{"compound": "a Si vacancy with 2 N in place of 2 C beside it near the interface of nitrided SiO2 on the polar faces of 4H-SiC", "system": "3.2 Å into the 4H-SiC from interface 1, the Si face, (0001), of 4H-SiC against nitrided SiO2", "method": "r2SCAN meta-GGA", "remark": "one site in one model; shallow levels aren't counted; a broken-symmetry spin state", "equilibrium defect charge at EF − EV = 0, referenced to the 4H-SiC valence band [e]": 0.00, "defect charge state with the Fermi level at the conduction band edge of 4H-SiC [e]": -2}